Simulation summary

Crystal & Space group & System & Method & Remark & Result & observed \\
\hline
calcium indium gallium nitride (Ca$_{2}$InGaN$_{2}$) & No. 99 & (001) face, In-terminated, with N beneath & DFT (r2SCAN) & - & work function 4.9 eV & - \\
holmium gallium oxide (Ho$_{3}$GaO$_{6}$) & No. 36 & (010) face, terminated by 2 O, with O beneath, from the bulk band edges & hybrid DFT (HSE06) & 4f levels left out & electron affinity χ 2.5 eV & - \\
intermetallic La$_{2}$PdPtZn$_{4}$(100) & No. 38 & terminated by half a plane of Zn, with LaPt beneath & DFT (r2SCAN) & - & work function 3.5 eV & - \\
Rb2WO4 & C2/m & Sr on Rb's site, site 4i at 0.34 0 0.26 & r²SCAN with HSE06 band edges & - & zero-phonon line for hole capture in charge state 0 5.31 eV; relaxation energy E$_{rel}$ (hole capture, initial charge 0) 1.52 eV; mean phonon energy E$_{ph}$ for capture of a hole by the 0 charge state 55 meV; classical nonradiative hole-trapping barrier (defect charge 0 before capture) 2.35 eV; PL peak position for radiative hole capture by the 0 charge state 3.79 eV; emission FWHM at 300 K for hole capture in charge state 0 0.77 eV & - \\
ordered Zr$_{0.5}$Ti$_{0.5}$O$_{2}$ & No. 13 & substitutional F impurity at the O site (F$_{O}$), site 4g at 0.24 0.08 0.59 & r²SCAN with HSE06 band edges & further charges may be stable & zero-phonon line for hole capture in charge state 0 3.90 eV; relaxation energy E$_{rel}$ (hole capture, initial charge 0) 0.81 eV; mean phonon energy E$_{ph}$ for capture of a hole by the 0 charge state 75 meV; Huang–Rhys factor S (lower bound, hole capture, q = 0) 10.8; classical nonradiative hole-trapping barrier (defect charge 0 before capture) 2.94 eV; PL peak position for radiative hole capture by the 0 charge state 3.09 eV & - \\
B1 Ca3 O3 Sb1 & No. 194 & substitutional Li impurity at the Ca site (Li$_{Ca}$), site 4f at 1/3 2/3 0.61, in the growth that favours it most & r²SCAN with HSE06 band edges & further charges may be stable & ΔH$_{f}$ (E$_{F}$ = E$_{VBM}$ + E$_{g}$/2) 0.19 eV & - \\
barium titanium oxide (BaTiO$_{3}$) & No. 20 & (001) face, terminated by O (out of BaO$_{3}$), with Ti beneath, from the bulk band edges & hybrid DFT (HSE06) & - & electron affinity χ 5.5 eV & BaTiO3 (P4mm): electron affinity = 3.82 eV \\
bismuth selenide (Bi$_{8}$Se$_{7}$) & No. 164 & - & r²SCAN+rVV10 & - & enthalpy of formation -0.3 eV/atom & - \\
Al1 Cl2 F1 & No. 71 & - & r²SCAN+rVV10 & - & lattice strain on going from bulk to free-standing monolayer 0.0 %; bulk interlayer spacing 5.94 angstrom; shortest distance between atoms in adjacent layers 3.68 angstrom & - \\
hafnium tantalum nitride (HfTaN) & No. 129 & (100) face, HfTaN-terminated, with HfTaN beneath & DFT (r2SCAN) & - & mean in-plane tensile surface stress 2.8 N/m & - \\
Tl2PuBrCl4 & R-3m & - & r²SCAN+rVV10 & - & Pu–Cl nearest-neighbor distance 2.71 angstrom; Tl–Cl nearest-neighbor distance 3.17 angstrom; Tl–Br nearest-neighbor distance 3.32 angstrom & - \\
Bi2 Br1 Nd1 O4 & No. 123 & substitutional F impurity at the O site (F$_{O}$) & r²SCAN with HSE06 band edges & 4f levels left out & (0/+) level relative to the valence band maximum 2.13 eV; (0/+) level's depth below the conduction band minimum 0.01 eV & - \\
indium vanadium telluride (In$_{2}$VTe$_{4}$) & No. 164 & (0001) face, Te-terminated, with In beneath, from the bulk band edges & r²SCAN+rVV10 & - & electron affinity χ 4.0 eV & - \\
tin telluride (SnTe$_{5}$) & No. 12 & - & r²SCAN+rVV10 & - & Sn–Te nearest-neighbor distance 2.97 angstrom; nearest-neighbour Te–Te distance 3.01 angstrom & - \\
cesium actinium zirconium selenide (Cs$_{2}$Ac$_{2}$ZrSe$_{6}$) & No. 12 & antisite Ac on the Cs sublattice (Ac$_{Cs}$) & r²SCAN+rVV10 with HSE06 band edges & further charges may be stable & zero-phonon line for hole capture in charge state +1 2.09 eV; relaxation energy E$_{rel}$ (hole capture, initial charge +1) 0.45 eV; mean phonon energy E$_{ph}$ for capture of a hole by the +1 charge state 18 meV; Huang–Rhys factor S (lower bound, hole capture, q = +1) 24.4; classical nonradiative hole-trapping barrier (defect charge +1 before capture) 1.51 eV; PL peak position for radiative hole capture by the +1 charge state 1.64 eV & - \\
CuPt-ordered InAs$_{0.5}$P$_{0.5}$(11$\bar{2}$0) & - & In$_{2}$AsP-terminated, with In$_{2}$AsP beneath, from the bulk band edges & hybrid DFT (HSE06) & - & electron affinity χ 4.5 eV & - \\